DFT results

V2Au3Zn (space group P4/mmm, #123), using the V2Pt3Zn cell parameters / r²SCAN / density of states within about 0.2 eV of the Fermi level: 0.818 states/eV per atom
NbIr3Ga2 (space group P4/mmm, #123), P = 5 GPa / r2SCAN+SOC / density of states within about 0.2 eV of the Fermi level: 0.266 states/eV per atom
Zr4Ru2NiGa (space group R-3m, #166) / GGA-PBEsol / density of states within about 0.2 eV of the Fermi level: 0.796 states/eV per atom
In4AlNSb4 (space group R3m) / vdW-DF-cx / density of states within about 0.2 eV of the Fermi level: 0.187 states/eV per atom